First-principles data

With HSE06 + SOC, we obtain for p-type carriers in LaTe3 (Cmcm) a Seebeck coefficient at 600 K and a carrier concentration of 1e+18 cm⁻³ of 0 uV/K, a Seebeck coefficient at 600 K and a carrier concentration of 1e+19 cm⁻³ of 0 uV/K and a Seebeck coefficient at 600 K and a carrier concentration of 1e+20 cm⁻³ of 0 uV/K. Calculations on n-type carriers in La2BiO5 (P2_1/c) with HSE06 + SOC yield a Seebeck coefficient at 600 K and a carrier concentration of 1e+18 cm⁻³ of -8 uV/K. Calculations on p-type carriers in HoRh3C (Pm-3m) with HSE06 yield a Seebeck coefficient at 600 K and a carrier concentration of 1e+18 cm⁻³ of 5 uV/K. With r2SCAN + SOC, we obtain for p-type carriers in BaSrSn (Pnma) (remark: The undoped crystal's own electrons and holes change the coefficient by 10 μV/K or more up to 10¹⁹ per cm³ at 600 K and up to 10²⁰ at 900 K, and the second set's often at heavier doping and lower temperature too. Those values, of which some even have their sign reversed, hang on the gap, and on giving electrons and holes the same relaxation time. r2SCAN usually makes a gap too narrow. HSE06 gives these bands a gap of 0.33 eV) a Seebeck coefficient at 600 K and a carrier concentration of 1e+18 cm⁻³ of 7 uV/K. Calculations on p-type carriers in Yb4Mg4Fe3H22 (P-43m) with HSE06 + SOC (remark: The holes are so heavy that they may hop rather than move in bands, which the calculation assumes) yield a Seebeck coefficient at 600 K and a carrier concentration of 1e+18 cm⁻³ of 920 uV/K. With HSE06 + SOC, we obtain for n-type carriers in Ti2FePtSb2 (I-42d) a Seebeck coefficient at 600 K and a carrier concentration of 1e+18 cm⁻³ of -798 uV/K, a Seebeck coefficient at 600 K and a carrier concentration of 1e+19 cm⁻³ of -600 uV/K, a Seebeck coefficient at 600 K and a carrier concentration of 1e+20 cm⁻³ of -402 uV/K and a Seebeck coefficient at 600 K and a carrier concentration of 1e+21 cm⁻³ of -211 uV/K. Calculations on p-type carriers in Zn2SiO4-II with HSE06 + SOC (remark: The holes are so heavy that they may hop rather than move in bands, which the calculation assumes) yield a Seebeck coefficient at 600 K and a carrier concentration of 1e+18 cm⁻³ of 865 uV/K, a Seebeck coefficient at 600 K and a carrier concentration of 1e+19 cm⁻³ of 667 uV/K, a Seebeck coefficient at 600 K and a carrier concentration of 1e+20 cm⁻³ of 468 uV/K and a Seebeck coefficient at 600 K and a carrier concentration of 1e+21 cm⁻³ of 270 uV/K. Calculations on holes in Ag4CdSi2S7 (Cc) with HSE06 + SOC yield a Seebeck coefficient at 600 K and a carrier concentration of 1e+21 cm⁻³ of 58 uV/K. Calculations on electrons in Y2Zr8O19 (P-4m2) with HSE06 + SOC yield a Seebeck coefficient at 600 K and a carrier concentration of 1e+18 cm⁻³ of -510 uV/K, a Seebeck coefficient at 600 K and a carrier concentration of 1e+19 cm⁻³ of -313 uV/K and a Seebeck coefficient at 600 K and a carrier concentration of 1e+20 cm⁻³ of -130 uV/K. With HSE06 + SOC, we obtain for holes in Cd2OS (I-42d) a Seebeck coefficient at 600 K and a carrier concentration of 1e+18 cm⁻³ of 674 uV/K, a Seebeck coefficient at 600 K and a carrier concentration of 1e+19 cm⁻³ of 477 uV/K, a Seebeck coefficient at 600 K and a carrier concentration of 1e+20 cm⁻³ of 289 uV/K and a Seebeck coefficient at 600 K and a carrier concentration of 1e+21 cm⁻³ of 147 uV/K. With HSE06 + SOC, we obtain for holes in Rb2NiF6 (Fm-3m) (remark: The holes are so heavy that they may hop rather than move in bands, which the calculation assumes) a Seebeck coefficient at 600 K and a carrier concentration of 1e+18 cm⁻³ of 916 uV/K, a Seebeck coefficient at 600 K and a carrier concentration of 1e+19 cm⁻³ of 717 uV/K, a Seebeck coefficient at 600 K and a carrier concentration of 1e+20 cm⁻³ of 519 uV/K and a Seebeck coefficient at 600 K and a carrier concentration of 1e+21 cm⁻³ of 320 uV/K. With HSE06 + SOC, we obtain for n-type carriers in laurionite-type Ba(OH)Cl a Seebeck coefficient at 600 K and a carrier concentration of 1e+18 cm⁻³ of -516 uV/K, a Seebeck coefficient at 600 K and a carrier concentration of 1e+19 cm⁻³ of -321 uV/K, a Seebeck coefficient at 600 K and a carrier concentration of 1e+20 cm⁻³ of -148 uV/K and a Seebeck coefficient at 600 K and a carrier concentration of 1e+21 cm⁻³ of -70 uV/K. Calculations on n-type carriers in Ba3Ir(CN)3 (P6_3/m) with HSE06 + SOC yield a Seebeck coefficient at 600 K and a carrier concentration of 1e+21 cm⁻³ of -45 uV/K. With HSE06 + SOC, we obtain for holes in KAuSe2 (P4/mbm) a Seebeck coefficient at 600 K and a carrier concentration of 1e+18 cm⁻³ of 691 uV/K, a Seebeck coefficient at 600 K and a carrier concentration of 1e+19 cm⁻³ of 493 uV/K, a Seebeck coefficient at 600 K and a carrier concentration of 1e+20 cm⁻³ of 299 uV/K and a Seebeck coefficient at 600 K and a carrier concentration of 1e+21 cm⁻³ of 144 uV/K. With HSE06 + SOC, we obtain for n-type carriers in Ba5In4Te4S7 (Imm2) a Seebeck coefficient at 600 K and a carrier concentration of 1e+18 cm⁻³ of -420 uV/K, a Seebeck coefficient at 600 K and a carrier concentration of 1e+19 cm⁻³ of -231 uV/K and a Seebeck coefficient at 600 K and a carrier concentration of 1e+20 cm⁻³ of -105 uV/K. With HSE06 + SOC, we obtain for p-type carriers in 4H-SiC (P6_3mc) a Seebeck coefficient at 600 K and a carrier concentration of 1e+18 cm⁻³ of 692 uV/K, a Seebeck coefficient at 600 K and a carrier concentration of 1e+19 cm⁻³ of 494 uV/K, a Seebeck coefficient at 600 K and a carrier concentration of 1e+20 cm⁻³ of 298 uV/K and a Seebeck coefficient at 600 K and a carrier concentration of 1e+21 cm⁻³ of 119 uV/K. Calculations on n-type carriers in CuP10 (P-1) with r2SCAN + SOC (remark: The undoped crystal's own electrons and holes change the coefficient by 10 μV/K or more up to 10¹⁸ per cm³ at 900 K, and the second set's often at heavier doping and lower temperature too. Those values hang on the gap, and on giving electrons and holes the same relaxation time. r2SCAN usually makes a gap too narrow. HSE06 gives these bands a gap of 1.67 eV) yield a Seebeck coefficient at 600 K and a carrier concentration of 1e+21 cm⁻³ of -75 uV/K. With HSE06 + SOC, we obtain for p-type carriers in CaPtGe2 (Immm) a Seebeck coefficient at 600 K and a carrier concentration of 1e+18 cm⁻³ of -7 uV/K and a Seebeck coefficient at 600 K and a carrier concentration of 1e+19 cm⁻³ of -7 uV/K. With HSE06 + SOC, we obtain for p-type carriers in Hf2N2Se (P6_3/mmc) a Seebeck coefficient at 600 K and a carrier concentration of 1e+18 cm⁻³ of 565 uV/K, a Seebeck coefficient at 600 K and a carrier concentration of 1e+19 cm⁻³ of 368 uV/K, a Seebeck coefficient at 600 K and a carrier concentration of 1e+20 cm⁻³ of 184 uV/K and a Seebeck coefficient at 600 K and a carrier concentration of 1e+21 cm⁻³ of 67 uV/K. Calculations on holes in BaHfOS2 (P4/mmm) with HSE06 + SOC yield a Seebeck coefficient at 600 K and a carrier concentration of 1e+20 cm⁻³ of 268 uV/K. Calculations on p-type carriers in InTeSe3 (P2_1/m) with HSE06 + SOC yield a Seebeck coefficient at 600 K and a carrier concentration of 1e+18 cm⁻³ of 6 uV/K and a Seebeck coefficient at 600 K and a carrier concentration of 1e+19 cm⁻³ of 6 uV/K. With r2SCAN + SOC, we obtain for electrons in Ba5Nb2O9(O2) (C2/c) a Seebeck coefficient at 600 K and a carrier concentration of 1e+18 cm⁻³ of -681 uV/K, a Seebeck coefficient at 600 K and a carrier concentration of 1e+19 cm⁻³ of -483 uV/K, a Seebeck coefficient at 600 K and a carrier concentration of 1e+20 cm⁻³ of -286 uV/K and a Seebeck coefficient at 600 K and a carrier concentration of 1e+21 cm⁻³ of -109 uV/K. With r2SCAN + SOC, we obtain for n-type carriers in margarite-2M1 (CaAl4Si2O10(OH)2) a Seebeck coefficient at 600 K and a carrier concentration of 1e+18 cm⁻³ of -477 uV/K, a Seebeck coefficient at 600 K and a carrier concentration of 1e+19 cm⁻³ of -282 uV/K and a Seebeck coefficient at 600 K and a carrier concentration of 1e+20 cm⁻³ of -111 uV/K. Calculations on n-type carriers in KTl (P6_3/mmc) with r2SCAN + SOC (remark: The undoped crystal's own electrons and holes change the coefficient by 10 μV/K or more up to 10¹⁹ per cm³ at 300 K, up to 10²⁰ at 600 K and up to 10²⁰ at 900 K, and the second set's often at heavier doping and lower temperature too. Those values, of which some even have their sign reversed, hang on the overlap, and on giving electrons and holes the same relaxation time. r2SCAN can close a real gap) yield a Seebeck coefficient at 600 K and a carrier concentration of 1e+19 cm⁻³ of -1 uV/K. With HSE06 + SOC, we obtain for n-type carriers in SiAs4Te7 (P-3m1) a Seebeck coefficient at 600 K and a carrier concentration of 1e+18 cm⁻³ of -62 uV/K and a Seebeck coefficient at 600 K and a carrier concentration of 1e+19 cm⁻³ of -145 uV/K. With HSE06 + SOC, we obtain for p-type carriers in tetragonal Cu2S a Seebeck coefficient at 600 K and a carrier concentration of 1e+18 cm⁻³ of 792 uV/K, a Seebeck coefficient at 600 K and a carrier concentration of 1e+19 cm⁻³ of 594 uV/K, a Seebeck coefficient at 600 K and a carrier concentration of 1e+20 cm⁻³ of 396 uV/K and a Seebeck coefficient at 600 K and a carrier concentration of 1e+21 cm⁻³ of 200 uV/K. Calculations on electrons in K3Ta(O2)4 (I-42m) with HSE06 + SOC yield a Seebeck coefficient at 600 K and a carrier concentration of 1e+18 cm⁻³ of -712 uV/K, a Seebeck coefficient at 600 K and a carrier concentration of 1e+19 cm⁻³ of -514 uV/K, a Seebeck coefficient at 600 K and a carrier concentration of 1e+20 cm⁻³ of -320 uV/K and a Seebeck coefficient at 600 K and a carrier concentration of 1e+21 cm⁻³ of -156 uV/K. Calculations on holes in YCuSeS (P3m1) with HSE06 + SOC yield a Seebeck coefficient at 600 K and a carrier concentration of 1e+18 cm⁻³ of 606 uV/K, a Seebeck coefficient at 600 K and a carrier concentration of 1e+19 cm⁻³ of 409 uV/K, a Seebeck coefficient at 600 K and a carrier concentration of 1e+20 cm⁻³ of 222 uV/K and a Seebeck coefficient at 600 K and a carrier concentration of 1e+21 cm⁻³ of 93 uV/K. With HSE06 + SOC, we obtain for holes in SbN2F5 (Immm) (remark: The holes are so heavy that they may hop rather than move in bands, which the calculation assumes) a Seebeck coefficient at 600 K and a carrier concentration of 1e+18 cm⁻³ of 845 uV/K, a Seebeck coefficient at 600 K and a carrier concentration of 1e+19 cm⁻³ of 647 uV/K, a Seebeck coefficient at 600 K and a carrier concentration of 1e+20 cm⁻³ of 448 uV/K and a Seebeck coefficient at 600 K and a carrier concentration of 1e+21 cm⁻³ of 246 uV/K. With HSE06 + SOC, we obtain for holes in LaYCu2O4 (P-3m1) a Seebeck coefficient at 600 K and a carrier concentration of 1e+18 cm⁻³ of 824 uV/K, a Seebeck coefficient at 600 K and a carrier concentration of 1e+19 cm⁻³ of 626 uV/K, a Seebeck coefficient at 600 K and a carrier concentration of 1e+20 cm⁻³ of 428 uV/K and a Seebeck coefficient at 600 K and a carrier concentration of 1e+21 cm⁻³ of 229 uV/K. With r2SCAN + SOC, we obtain for n-type carriers in CaRhIn4 (Pmma) (remark: The undoped crystal's own electrons and holes change the coefficient by 10 μV/K or more up to 10²¹ per cm³ at 300 K, up to 10²¹ at 600 K and up to 10²¹ at 900 K, and the second set's often at heavier doping and lower temperature too. Those values, of which some even have their sign reversed, hang on the overlap, and on giving electrons and holes the same relaxation time. HSE06 gives these bands no gap) a Seebeck coefficient at 600 K and a carrier concentration of 1e+18 cm⁻³ of 3 uV/K, a Seebeck coefficient at 600 K and a carrier concentration of 1e+19 cm⁻³ of 3 uV/K, a Seebeck coefficient at 600 K and a carrier concentration of 1e+20 cm⁻³ of 4 uV/K and a Seebeck coefficient at 600 K and a carrier concentration of 1e+21 cm⁻³ of 6 uV/K. Calculations on electrons in hexagonal Sb2Te (P-3m1) with r2SCAN + SOC (remark: The undoped crystal's own electrons and holes change the coefficient by 10 μV/K or more up to 10¹⁹ per cm³ at 300 K, up to 10²⁰ at 600 K and up to 10²⁰ at 900 K, and the second set's often at heavier doping and lower temperature too. Those values, of which some even have their sign reversed, hang on the gap, and on giving electrons and holes the same relaxation time. r2SCAN can close a real gap) yield a Seebeck coefficient at 600 K and a carrier concentration of 1e+18 cm⁻³ of 3 uV/K and a Seebeck coefficient at 600 K and a carrier concentration of 1e+19 cm⁻³ of -20 uV/K.